When an O–Ti defect pair (O(C)–Ti(Si)) in 4H-silicon carbide (4H polytype, charge -1, spin 1/2, on the hexagonal site of C and the quasi-cubic site of Si, about Cs symmetry, nucleus: C with 3 Si at 1.84 to 1.86 Å and 1 Ti at 2.30 Å, 2.3 Å from the atom with the most spin) is calculated with HSE06, the isotropic ¹³C hyperfine coupling constant is -11.6 MHz, the ¹³C anisotropic hyperfine parameter b (A∥ = a + 2b) is -0.58 MHz, the N↑ − N↓ in the atom's Voronoi cell is 0.007 electrons, the spin-up minus spin-down s occupation in the atom's PAW sphere is -0.002 electrons and the net p-electron spin within the atom's projector augmented-wave sphere is -0.005 electrons.

When [Cr(NH3)(H2O)5]²⁺ in aqueous solution (octahedral, S = 2) is calculated with ωB97M-V/SMD//B3LYP-D4 with no outer waters, the highest occupied MO energy is -8.032 eV, the ε_LUMO (orbital may be diffuse) is 0.316 eV, the continuum solvation free energy ΔG_solv is -863.4 kJ/mol and the dipole moment (origin at the center of mass) is 3.48 D.

When brittle cleavage along a (0001) sheet of Co solutes occupying Ru lattice sites in ruthenium (space group P6_3/mmc) (15.79 Co atoms/nm² (1 per primitive in-plane cell), charge-neutral supercell, cleaved between atomic layers 2.13 Å apart) is calculated with r²SCAN, the maximum local magnetic moment at a rigid opening of 0.25 Å is 1.98 μB, the maximum local magnetic moment at a rigid opening of 0.45 Å is 2.03 μB, the maximum local magnetic moment at a rigid opening of 0.65 Å is 2.06 μB, the maximum local magnetic moment at a rigid opening of 0.9 Å is 2.07 μB, the maximum local magnetic moment at a rigid opening of 1.4 Å is 2.07 μB and the maximum local magnetic moment at a rigid opening of 2.2 Å is 2.06 μB.

We ran HSE06 ΔSCF on r²SCAN+rVV10 geometries on a Hf atom (bonded to 4 N, and to O of the surface) of intact adsorbed Hf(NMe2)4 on OH/H-terminated Si0.5Ge0.5(100) (OH on Si and H on Ge of each dimer, alternating sides along the row) (θ = 0.82 nm⁻²) (remark: not checked against measurements; one random arrangement of the alloy; at best metastable, as a reacted form is lower; less sure, as electrons probably drifted into a level that the hole pulls down; less sure for a transition metal in a compound) and found that its Hf 4f7/2 core-level binding energy shift relative to hafnium bonded to 4 nitrogen atoms in gas-phase tetrakis(dimethylamido)hafnium is -0.10 eV.

We ran dielectric-dependent r²SCAN hybrid on r²SCAN geometries on H substituting for N at an a-type threading edge dislocation (TED) in gallium nitride (space group P6_3mc) (Burgers vector 1/3⟨11-20⟩, line along [0001], glide plane (1-100), core structure: 8 ring, one defect per 10.4 Å of line) (remark: the same calculation in r2SCAN missed its lab check in Si; the clean core has a lower form, which was corrected for; the core shifts or is rebuilt, so it depends on the defects' spacing) and found that its dislocation binding energy with the Fermi level at the middle of the band gap, positive if attractive, defect charge +2 in the bulk and 0 at the dislocation core is 3.28 eV.

We ran HSE06 on r²SCAN geometries on a Zn atom (bonded to 5 O at 1.98 to 2.23 Å) in amorphous Ga-Zn mixed oxide with a molar Ga-to-Zn ratio of 1:1 (quenched sample no. 3, free of defects) (remark: such values missed their lab check; a learned potential made the glass; the sign means little, as η is near 1) and found that its nuclear quadrupole coupling constant C_Q of ⁶⁷Zn is -9.7 MHz.

When an ordered monolayer of the thiol C12H26S (R-SH → RS* + ½ H2, R = dodecyl) on unmodified ZrN (100) surface is calculated with r²SCAN+rVV10 on rev-vdW-DF2 geometries (remark: this kind of calculation missed its lab check), the surface coverage that minimizes the energy per molecule (out of 3.18, 3.82 and 4.77) is 3.82 molecules/nm².

We ran r²SCAN on HSE06 geometries on Ga on Ge's site next to Si on Ge's site in rutile GeO2 (space group P42/mnm) (charge +1, spin 1, about Cs symmetry, nucleus: Si with 6 O at 1.73 to 1.85 Å, part of the defect, 4.62 Å from the atom with the most spin) (remark: the isotropic part lacks core polarization) and found that its ²⁹Si a_iso is 10.1 MHz and its anisotropic ²⁹Si hyperfine constant b (A∥ = a + 2b) is -0.17 MHz.

When an In atom (bonded to 6 O; 2.82 Å from the defect) at interstitial H (charge +1; as a hydroxyl; nearest metals Zn at 2.4 Å, Ga at 2.5 Å, In at 2.6 Å, In at 2.8 Å and In at 2.9 Å) in amorphous In-Ga-Zn-O (In:Ga:Zn = 4:1:1) is calculated with HSE06 on r²SCAN geometries (remark: such values missed their lab check, which had only other elements; a learned potential made the glass; the sign means little, as η is near 1), the ¹¹⁵In NQCC (C_Q) is -154 MHz.

When Sr on Al's site in α-AlF3 (space group R-3c) is calculated with HSE06 (remark: this charge state isn't settled), the nearest-neighbor Sr-F distance (charge state -1) is 2.23 Å and the off-centre displacement of the Sr atom at charge -1 is 0.02 Å.

When an extra O atom in amorphous W2N (in one cell, at the most stable site, with nearby atoms W 2.03, W 2.03, W 2.10, W 2.35 Å away) is calculated with r²SCAN (remark: a most stable site has a host atom moved to another place, and a lower one may have been missed; a learned potential made the glass), the lowest of the three normal-mode frequencies of oxygen in a rigid host is 430 cm⁻¹, the frozen-host O vibrational frequency ν_2 (second of three in ascending order) is 511 cm⁻¹ and the ω_max of the three O vibrational modes in the frozen-host approximation is 542 cm⁻¹.

We ran r²SCAN on RuSi (space group Pm-3m) (in hydrostatic tension) and found that its min. phonon freq. (4% avg. linear strain, small-supercell q-points, excl. Γ acoustic modes, imaginary if < 0) is 2.37 THz.

When an In atom (bonded to 5 O and 1 H; to 6 O without the defect; 1.97 Å from the defect) at an O vacancy holding one H (charge +1; as H on metal; the missing O was bonded to 3 In and 1 Ga; nearest metals Ga at 1.9 Å, In at 2.2 Å, In at 2.3 Å, In at 2.7 Å and Zn at 3.0 Å) in amorphous In-Ga-Zn-O (In:Ga:Zn = 3:1:2) is calculated with HSE06 on r²SCAN geometries (remark: such values missed their lab check, which had only other elements; a learned potential made the glass), the ¹¹⁵In NQCC (C_Q) is 230 MHz.

We ran RPBE at r²SCAN's lattice on Y on Al's site next to interstitial O in alpha-Al2O3 (space group R-3c) (charge 0, C1 symmetry, local vibrational mode: the 2nd highest of 2, mainly a stretch of Al-O) (remark: its lab check passed, but had no case like this; may lie within the host's longitudinal optical band) and found that its ν_harm is 894 cm⁻¹.

When an Al–Ca defect pair (Al(Y)–Ca(Y)) in cubic yttrium oxide (space group Ia-3) (charge 0, spin 1/2, on the Y site with 6 O at a mean 2.28 Å and the Y site with 6 O at a mean 2.28 Å, about C1 symmetry, nucleus: Al with 4 O at 1.83 to 1.88 Å, part of the defect, 2.86 Å from the atom with the most spin) is calculated with PBEsol on HSE06 geometries (remark: a lower, rearranged state exists; the isotropic part lacks core polarization), the ²⁷Al isotropic hyperfine coupling constant is -7.70 MHz and the ²⁷Al anisotropic hyperfine constant b (A∥ = a + 2b) is 0.38 MHz.

When reconstructed clean C54-TiSi2(001) after adsorption of 15.3 F per nm² (surface area of 1.57 nm² per cell) is calculated with r²SCAN+rVV10 (remark: a rebuilt layer, which a real surface needn't reach; from a provisional projection), the mean F-Si ICOHP for added F bonded to 1 Si and 1 Ti is -8.00 eV, the mean F–Si BO from ICOBI for added F bound to 1 Si and 1 Ti is 0.58, the mean fluorine–titanium ICOHP for newly added fluorine bonded to 1 silicon and 1 titanium is -1.61 eV and the mean F–Ti ICOBI bond order of added F atoms bonded to 1 Si and 1 Ti is 0.17.

We ran ωB97M-V without VV10//ωB97X-D3(BJ) on gaseous SiCl3(hfac) (name: trichloro(hexafluoroacetylacetonato)silane) and found that its permanent dipole moment (PDM) is 0.91 D.

When diffusion of the interstitial C along the coincidence interface of NiAl(110) with Ru(0001) (commensurate 8:15 supercell, rotated 30°, with Ru strained -0.2%/-2.2%) is calculated with RPBE (remark: the same calculation in r2SCAN missed its lab check; an idealized interface), the barrier height for diffusive migration along [001] is 1.69 eV, the barrier height for diffusive migration along [1-10] is 1.15 eV, the excess migration barrier over bulk for the easiest direction is 0.74 eV and the migration barrier in the easiest direction minus the bulk's, plus the segregation energy is -1.47 eV.

We ran rev-vdW-DF2 on a 3-atom Ti cluster on the β-Si3N4(10-10) surface with NH2 and NH groups at 4.5 and 4.5 per nm², respectively (no chemical reaction with the support) (remark: the same calculation in r2SCAN+rVV10 missed its lab check; may include a change of the surface itself; rests on an intact structure that is metastable against reacting with the surface; the flat form isn't level) and found that its ΔE(upright or heaped − flat-lying) is 0.89 eV.

We ran LAK on r²SCAN+rVV10 geometries on MoS2 (2H polytype, P63/mmc) containing 7.7×10²⁰ Si atoms per cm³ on 2.08% of its S lattice sites (bulk layered material, ordered neutral dopants, lattice constants fixed at pristine r2SCAN+rVV10 values, SOC neglected) (remark: not checked against measurements; the valence band edge is ill-defined) and found that its computed mean energy of the in-gap impurity band above the valence band maximum is 0.22 eV, its computed energy of the in-gap impurity band bottom with respect to the valence band edge is 0.15 eV, its computed in-gap impurity band maximum above the valence band edge is 0.39 eV, its filling fraction of the dopant-induced band in the gap is 0.0 %, its Si-projected weight of the in-gap impurity band is 22 % and its proportion of the impurity-induced gap states on the silicon atom's nearest neighbours is 23 %.

When an O atom (bonded to 3 Al at 1.77 to 2.00 Å; 2.2 Å from the defect's centre; 5.4 Å into the amorphous Al2O3 from the other interface) at an O vacancy (charge +2; 5.1 Å into the amorphous Al2O3 from the interface) in a stack of amorphous Al2O3 on an amorphous InGaZnO4 substrate is calculated with r²SCAN ΔSCF on HSE06 geometries (remark: atoms' shifts narrowly missed their lab check; one small model of the interface; includes a wider rearrangement of the stack), the ΔE_B(O 1s) relative to the same atom in the defect-free system is 1.04 eV.

When Zn-on-Hf substitutional defect near the amorphous HfO2/amorphous In3GaZn2O8 heterointerface (5.8 Å from interface 2 in a-HfO2, coordinated by 6 O) is calculated with HSE06 (remark: one site in one model; a metastable level; involves a charge at which the stack's own anions bond to each other; this method missed its lab check), the (0/-1) charge transition level above the a-In3GaZn2O8 VBM is 1.42 eV, the (0/-1) charge transition level below the CBM of amorphous In3GaZn2O8 is 0.84 eV, the (0/-1) charge transition level above the a-HfO2 VBM is 1.33 eV and the (0/-1) charge transition level below the CBM of amorphous HfO2 is 4.23 eV.

We ran r²SCAN+rVV10 on the reaction O-AlMeCl* + H2 → O-AlHCl* + CH4 (co-reactant's ligand exchange; following O-H* + AlMe2Cl → O-AlMeCl* + CH4; the grafted Al is bonded to one O and one OH of the surface) on α-cristobalite SiO2(101) surface with 4.9 single silanol groups/nm² (in-plane supercell area of 1.63 nm²) and found that its TS bond length of the new H-C bond is 1.38 Å, its TS bond length of the new Al-H bond is 1.73 Å, its H-H distance at the transition state (a bond that the reaction breaks) is 1.14 Å, its saddle-point distance R(Al···C) of the bond broken in the reaction is 2.17 Å and its TS imaginary frequency (lower bound) is 1266 cm⁻¹.

We ran HSE06 on a vacancy–vacancy defect pair (Vac(Be)–Vac(Be)) in wurtzite beryllium oxide (space group P6_3mc) (lowest-energy configuration for each charge state) (remark: the spin is unsure; not checked against measurements) and found that its charge-state transition level (−/2−) referenced to the VBM is 2.44 eV, its pressure coefficient of the energy separation from the VBM up to the (-1/-2) level is 11 meV/GPa and its shift per unit pressure of the (-1/-2) trap depth measured from the conduction band edge, E_C − E_T is 39 meV/GPa.

We ran r²SCAN on an O atom (bonded to 2 In and 2 Ga; 3.29 Å from the defect) at an O vacancy holding one H (charge -1; as H on metal; the missing O was bonded to 2 In and 1 Ga; nearest metals In at 1.6 Å, Ga at 1.8 Å, In at 2.5 Å, Ga at 3.1 Å and Ga at 3.3 Å) in amorphous In-Ga mixed oxide with a molar In-to-Ga ratio of 1:2 (remark: such values missed their lab check; a learned potential made the glass; metals trap two of the electrons, and in HSE06 such forms are almost never as stable as charge +1) and found that its electric quadrupole coupling constant C_Q of the O-17 nucleus is 1.48 MHz and its η_Q is 0.64.

We ran DD-r²SCAN on Tc on the Ti site in rutile titanium dioxide (total magnetic moment 0 μB for q = +3 and 1 μB for q = +2) (remark: depends on the cell's size; such barriers missed their lab check, and real ones can be far lower) and found that its classical electron capture barrier at charge +3 from the configuration coordinate diagram is 0.66 eV and its electron capture barrier from Marcus theory (initial charge state +3) is 0.66 eV.

We ran LC-ωPBE-D3(BJ)/SMD//B3LYP-D4 on the Ge(OH)3-SiH3 + H2SO5 reaction in water (Ge–Si bond oxidation, cluster model of SiGe) (stepwise oxidation by 1 molar preassociated etchant with 3 added explicit waters) (remark: this method missed its lab check) and found that its ΔG(separated reactants → reactant complex) at 25 °C is 6.4 kJ/mol, its Gibbs energy of the first transition state relative to the separated reactants (Si-O forms, Ge-Si breaks and 2 H transfers, 25 °C) is 76.4 kJ/mol, its Gibbs energy of the reaction intermediate referenced to the infinitely separated reactants (after bond scission, with no group in its place, 25 °C) is 2.1 kJ/mol, its Gibbs energy of the second transition state relative to the separated reactants (Ge-O forms, O-O breaks and 2 H transfers, 25 °C) is 81.1 kJ/mol and its Gibbs energy ΔG of the post-reactive complex relative to the reactants at infinite separation (25 °C) is -439.0 kJ/mol.

We ran r²SCAN+rVV10//rev-vdW-DF2 on the reaction BH3* → BH2* + H* on Mo(110) precovered with 2.7 N(CH3)2 per nm² (1.12 nm² cell) (remark: not checked against measurements) and found that its ΔE_rxn (species adsorbed separately) is -0.35 eV.

We ran G0W0@ωB97X-D3(BJ)//ωB97X-D3(BJ) on gaseous GeH2Me2 (name: dimethylgermane) (remark: not checked against measurements) and found that its electron binding energy of occupied level 7, numbered downward from the highest with degenerate levels taken together is 22.3 eV and its electron binding energy of occupied level 8, numbered downward from the highest with degenerate levels taken together is 22.9 eV.

We ran DD-PBE0 on HSE06 geometries on a Hf–Zn defect pair (Hf(In)–Zn(Ga)) in IGZO (space group P2/m) (Ga and Zn ordered in rows, charge +1, spin 1/2, on the In site with 6 O at a mean 2.19 Å, about Cs symmetry, nucleus: Zn with 5 O at 1.96 to 2.20 Å, 2.05 Å from the atom with the most spin, mean of 2 alike) (remark: the isotropic part lacks core polarization) and found that its isotropic hyperfine coupling constant of ⁶⁷Zn is -11.5 MHz and its axial hyperfine parameter b(⁶⁷Zn) (where A∥ = a + 2b) is -0.54 MHz.

We ran HSE06 on r²SCAN+rVV10 geometries on MoSe2 (2H polytype, P63/mmc) containing 6.7×10²⁰ O atoms per cm³ on 2.08% of its Se lattice sites (bulk layered material, ordered neutral dopants, lattice constants fixed at pristine r2SCAN+rVV10 values, SOC neglected) (remark: not checked against measurements) and found that its no. of free carriers per dopant (host conduction or valence band) is 0.00, its computed undoped host band gap is 1.387 eV and its computed eigenvalue gap between occupied and empty bands of the doped system on the k-mesh used is 1.365 eV.

We ran r²SCAN+rVV10 on the band of the C-H stretch of CH3 bonded to Si (2 modes per cell) at the reacting site after the step SiMe3Cl → SiMe3* + Cl* on bare (100) surface of TiN (in-plane cell area of 1.2 nm²) (remark: the product may have lower forms) and found that its mean length of the bonds involved in the stretch is 1.097 Å and its longitudinal interatomic force constant (Cartesian IFC) of the bond is 29.4 eV/Å².